Calculated properties

Within RPBE on r²SCAN geometries, Zr_i in amorphous Ta39Al14N47 (relaxed from the largest voids, mean over sites) (remark: not checked against measurements; a learned potential made the glass) is found to have a solution energy (against bulk Zr) of -0.34 eV. The sodium–gallium complex (Na_Mg–Ga_Mg) in periclase (MgO) (charge -1, spin 1/2, about C2v symmetry, nucleus: O with 4 Mg at 2.02 to 2.12 Å, 1 Ga at 2.09 Å and 1 Na at 2.23 Å, 2.09 Å from the atom with the most spin, mean of 2 alike) was studied in HSE06 hybrid DFT (remark: this charge is never the stable one), where its net p spin on the atom (in its PAW sphere) equals 0.050 electrons. Within HISS, a near-interfacial O vacancy in the Al2O3/InAs(001) heterostructure (In-terminated substrate) (3.2 Å into the amorphous Al2O3 from interface 2, the lower cation-terminated (001) face of InAs against Al2O3, at a site bonded to 3 Al) (remark: one site in one model; one charge is only metastable; includes a wider rearrangement of the stack; a nearby site is lower; a lower state of another sort isn't counted; a lower structure may be missing; the same calculation in HSE06 missed its lab check) is found to have a transition level above valence band of InAs (+2/+1) of 3.77 eV and a transition level above valence band of InAs (+2/0) of 2.40 eV. Within HSE06 ΔSCF, an N atom (bonded to 4 Ga at 1.88 to 1.99 Å; 2.7 Å from the defect's centre; 4.3 Å into the GaN from the interface at the Ga face (0001) of GaN) at interstitial H (charge +1; 2.4 Å into the GaN from the interface at the Ga face (0001) of GaN) in a stack of fully strained Al0.25Ga0.75N epilayer on GaN(0001) (remark: atoms' shifts narrowly missed their lab check; one small model of the interface; the alloy is an ordered stand-in) is found to have a core-level N 1s binding-energy shift (relative to the mean line inside the GaN without the defect) of 0.61 eV. A Ga atom (bonded to 4 O; 2.88 Å from the defect) at an O vacancy holding one H (charge +1; as H on metal; the missing O was bonded to 2 Ga and 1 Zn; nearest metals Ga at 1.7 Å, Zn at 2.2 Å, Ga at 2.9 Å, Ga at 3.0 Å and Zn at 3.3 Å) in amorphous oxide with a metal composition of In:Ga:Zn = 1:2:1 was studied in r2SCAN meta-GGA (remark: not checked against measurements; a learned potential made the glass; includes a lasting rearrangement of the glass; without the cell's charged background, about 0.2 eV higher per unit of positive charge; with the core hole its sign may differ), where its initial-state Ga 1s binding-energy shift (relative to its element's mean in the defect-free film) equals 0.71 eV and its initial-state Ga 1s binding-energy shift (relative to the same atom without the defect) equals 0.71 eV. Within DD-r²SCAN, the hydrogen–zinc complex (H_i–Zn_In) in cubic In2O3 (on the In site with 6 O neighbours at a mean 2.19 Å, net spin 1 μB at charge +1 and 0 μB at charge 0, in a metastable form at charge 0) (remark: the host also self-traps holes; such values missed their lab check) is found to have a vertical emission energy if radiative (hole capture at charge 0) of 0.20 eV and a vertical photoionization energy (hole release from charge +1) of 2.34 eV. Within LDA on r²SCAN+rVV10 geometries, P in place of N at the 180° domain wall on (10-10) in wurtzite AlN (the zigzag inversion boundary IDB*, charge 0, one defect per 185 Å² of wall, wall moving held flat) (remark: not checked against measurements) is found to have a barrier for the wall to step through the defect (easier direction) of 5.630 eV, a barrier for the wall to step through the defect (harder direction) of 5.731 eV, a highest overall climb for the wall to pass the defect (easier direction) of 5.827 eV, a highest overall climb for the wall to pass the defect (harder direction) of 5.841 eV and a barrier for the same area of wall without the defect of 5.791 eV. Within DFT-LDA, perovskite SrTiO3 with 4 Ca for Sr and 4 Zr for Ti in 8 formula units (one quasi-random cell, stress-free, space group P1, pseudocubic axes a ≤ b ≤ c) (remark: not checked against measurements; the perovskite cell's tilts and polarity may come from its cation order) is found to have a mean bond angle at the anions that join octahedra of 153.8 degrees and a largest deviation of a cell angle from 90° of 0.7 degrees. the reaction SiH3CH3* → CH3* + SiH3* on Si-terminated TaSi2(10-12) precovered with 15.7 F per nm² (1.53 nm² cell) was studied in optB88-vdW//rev-vdW-DF2 (remark: the same calculation in rev-vdW-DF2 missed its lab check on clean surfaces' barriers; the surface itself rearranges; the layer rearranges into a lower form than its reference; the layer has a lower arrangement that the search missed; the barrier may be too high, as the path starts above the reactants' lowest state; counts from the reactant's rearranged layer; the top may be too high, as its layer is in a higher form than the reactant's; the search may have missed a lower arrangement of the layer; may include a further rebuilding of the surface), where its activation barrier from the adsorbed reactant equals 1.63 eV. Within HSE06-D3(BJ), the band of the O-H stretch of hydrogen-bonded OH bonded to Hf and Si (one mode per cell) at the reacting site after the step O-HfCl3* + H2O2 → O-HfCl2(OOH)* + HCl (earlier: HfCl4 binds at O-H and loses Cl as HCl) on α-cristobalite SiO2(101) with 4.9 single silanols per nm² (1.6 nm² cell) (remark: not checked against measurements; the product may have lower forms) is found to have an infrared intensity (per cell, field normal to the surface) of 81 km/mol. A surface Si atom (bonded to 3 N, and to N of the adsorbate; 0.4 Å above the adsorbate-free surface's top heavy atom; one of 2 alike) beside intact adsorbed Hf(NMe2)4 on pristine β-Si3N4(10-10) (coverage 0.76 per nm²) was studied in r²SCAN ΔSCF on r²SCAN+rVV10 geometries (remark: its lab check passed, but had no case like this; at best metastable, as a reacted form is lower; a bond of the surface opens), where its core-level Si 2p3/2 binding energy (from the vacuum level of the adsorbate-free surface, calibrated to one measured line) equals 107.96 eV, its core-level Si 2p3/2 binding-energy shift (relative to the substrate's own line) equals 0.57 eV, its initial-state part of the Si 2p3/2 shift (relative to the substrate's own line) equals 0.58 eV and its final-state (screening) part of the Si 2p3/2 shift (relative to the substrate's own line) equals -0.01 eV. Within LAK ΔSCF on r²SCAN geometries, a hydroxyl's O at interstitial H (charge -1; with two electrons trapped on metals) in amorphous oxide with a metal composition of In:Ga:Zn = 1:4:1 (remark: a learned potential made the glass; some sites may ionize in a larger cell; some sites aren't minima in HSE06; most sites include a lasting rearrangement of the glass; most sites are probably less stable than at charge +1) is found to have a scatter (1σ) of the core-level O 1s binding-energy shift (over 34 sites) of 0.50 eV. Within r²SCAN+rVV10, the reaction Si3H8(g) → Si2H5* + SiH3* (dissociative adsorption) at two top atoms that face each other across a trough (bare Si and bare Si) on otherwise hydrogen-terminated Si(110) surface (1.25 nm² cell) (remark: not checked against measurements) is found to have an adsorption energy before reaction (negative if bound) of -0.35 eV and a reaction energy (from the separated reactants to the product) of -2.51 eV. Titanium-site vanadium in tetragonal PbTiO3 was studied in HSE06 hybrid DFT, where its distance from the V atom to its nearest neighbour, O (charge +1) equals 1.61 Å, its displacement of the V atom from the lattice site (charge +1) equals 0.04 Å, its distance from the V atom to its nearest neighbour, O (charge 0) equals 1.64 Å, its displacement of the V atom from the lattice site (charge 0) equals 0.02 Å, its distance from the V atom to its nearest neighbour, O (charge -1) equals 1.82 Å and its displacement of the V atom from the lattice site (charge -1) equals 0.00 Å. Within HSE06 hybrid DFT, the N_O defect in a-Ga-Zn-O (Ga/Zn = 2/1) (mean over 7 sites with 2 Ga + 1 Zn around the replaced O) (remark: a learned potential made the glass; not checked against measurements, and a related check on crystals missed; the RPA puts such levels lower in energy) is found to have a transition level below conduction band (+1/-1) of 1.34 eV. gaseous SiCl(NH2) (name: amidochlorosilicon) was studied in binary-encounter-Bethe (BEB) theory on G0W0 levels//ωB97X-D3(BJ) (remark: not checked against measurements), where its electron energy at the peak of the ionization cross section equals 66 eV. Within r²SCAN on r²SCAN+rVV10 geometries, a C atom (bonded to O and Co, and to 2 Ru and Al of the surface; one of 2 alike) of intact adsorbed dicobalt hexacarbonyl tert-butylacetylene on bare RuAl(110) (coverage 1.00 per nm²) (remark: partly dissociated, with a bond stretched by over 18%; at best metastable, as a reacted form is lower) is found to have a Bader charge of C (ground state) of 0.41 e, a Bader charge of C (with the core hole, counting its charge) of -0.27 e, an adsorbate's gain of Bader electrons with the core hole (which overstates the charge transfer) of 1.08 and a range of the initial-state C 1s shifts over the like atoms (highest less lowest) of 0.11 eV. Within harmonic transition-state theory on r²SCAN+rVV10//rev-vdW-DF2, the reaction Hf(N(CH3)2)4* → Hf(N(CH3)2)3* + N(CH3)2* on Si-terminated HfSi(210) (axes b < c < a) (remark: the same calculation in rev-vdW-DF2 missed its lab check on barriers) is found to have a log10 of the forward rate constant in s⁻¹ (200 °C) of 8.0, a log10 of the forward rate constant in s⁻¹ (300 °C) of 8.9, a log10 of the forward rate constant in s⁻¹ (400 °C) of 9.5, a log10 of the backward rate constant in s⁻¹ (300 °C, per site at unit coverages) of 2.5 and a log10 of the reaction probability per collision from the gas (300 °C) of 0.0. Within r²SCAN+rVV10, initially bare amorphous InGaZnO4, after adsorbing 7.7 HBr per nm² (1.16 nm² cell) (remark: a rebuilt layer, which a real surface needn't reach; one patch of a glass that a learned potential made) is found to have a mean Bader charge (added Br bonded to 1 In) of -0.53 e and a mean Br-In bond length (added Br bonded to 1 In) of 2.517 Å. Within RPBE on r²SCAN geometries, silicon-site hafnium in MoSi2 (space group I4/mmm) (remark: not checked against measurements; may not be converged with the cell's size) is found to have a solution energy (against bulk Hf and bulk Si) of 1.70 eV. Indium-site tantalum in zincblende InP (space group F-43m) (in its lowest form at each charge) was studied in DD-r²SCAN, where its isotropic principal value of the elastic dipole (positive if it expands the crystal) (charge 0) equals -1.9 eV. An ordered alloy with Cu on 1 of 16 Mo sites in Mo (space group Im-3m) (neutral Mo15Cu cell of symmetry Pm-3m, in tension along [100], other stresses relaxed) was studied in RPBE, where its true tensile stress (at 1% tensile strain) equals 2.94 GPa, its true tensile stress (at 2.5% tensile strain) equals 7.00 GPa, its true tensile stress (at 5% tensile strain) equals 12.9 GPa, its true tensile stress (at 7.5% tensile strain) equals 17.6 GPa, its true tensile stress (at 10% tensile strain) equals 20.7 GPa and its true tensile stress (at 11.2% tensile strain) equals 21.5 GPa. Pca2₁ ZrO2 with 6.25% La on cation sites and 3.12% H on anion sites (stress-free, one quasi-random Zr30La2O62H2 cell, uniform polarization reversal with the polar and spacer layers swapping roles) was studied in r²SCAN+rVV10, where its mean travel of the anions relative to the cations equals 0.553 Å and its effective charge of an anion over its travel equals -1.93 e. crystalline InGaZnO4 (R3m) containing 4.9×10²⁰ cm⁻³ of substitutional F on 1% of the O positions (crystal with Ga and Zn in separate layers, periodic array of neutral dopants, site beside 1 Ga and 3 Zn, at the undoped r2SCAN lattice, site symmetry 3m, no spin-orbit coupling) was studied in TASK on r²SCAN geometries (remark: not checked against measurements; another form is close in energy, and other methods may prefer it), where its shift of the valence band edge on doping (aligned at the host's cores) equals -0.033 eV, its spectral weight kept by the valence band edge equals 92 %, its share of the valence band edge on F equals 0.1 %, its shift of the conduction band edge on doping (aligned at the host's cores) equals -0.052 eV, its spectral weight kept by the conduction band edge equals 99 % and its share of the conduction band edge on F equals 0.1 %.